Simulation summary

r²SCAN+U run on orthorhombic Mn₂FeO₅ (space group Cmcm, no. 63) finished: PDOS(E_F) of manganese 3d orbitals per eV per atom of Mn = 0.22, PDOS(E_F) of iron 3d orbitals per eV per atom of Fe = 0.10, PDOS(E_F) of oxygen 2p orbitals per eV per atom of O = 0.081
r²SCAN+rVV10 run on monoclinic AgSnGeTe₃ (space group P2₁/m, no. 11) finished: PDOS(E_F) of silver 4d orbitals per eV per atom of Ag = 0.043, PDOS(E_F) of tin 5s orbitals per eV per atom of Sn = 0.14, PDOS(E_F) of tin 5p orbitals per eV per atom of Sn = 0.10, PDOS(E_F) of germanium 4s orbitals per eV per atom of Ge = 0.17, PDOS(E_F) of germanium 4p orbitals per eV per atom of Ge = 0.093, PDOS(E_F) of tellurium 5s orbitals per eV per atom of Te = 0.008
r2SCAN run on monoclinic La₃Ni₂Cu₄ (space group C2/m, no. 12) finished: PDOS(E_F) of lanthanum 5d orbitals per eV per atom of La = 1.11, PDOS(E_F) of lanthanum 4f orbitals per eV per atom of La = 0.10, PDOS(E_F) of nickel 3d orbitals per eV per atom of Ni = 0.44, PDOS(E_F) of copper 3d orbitals per eV per atom of Cu = 0.090
r2SCAN run on monoclinic NbPd₂Pt₃ (space group P2₁/m, no. 11) finished: PDOS(E_F) of niobium 4d orbitals per eV per atom of Nb = 0.70, PDOS(E_F) of palladium 4d orbitals per eV per atom of Pd = 0.32, PDOS(E_F) of platinum 5d orbitals per eV per atom of Pt = 0.48